Task: estimate the DFT-r2SCAN result for bismuth impurity at the CSL Σ3 (111)[1-10] symmetric tilt boundary in face-centred cubic copper (substituting for Cu in the grain-boundary plane, one solute per 0.66 nm² of GB area) (remark: this method missed its lab check).
Answer: segregation energy from a substitutional site in bulk Cu (negative if bound) 0.03 eV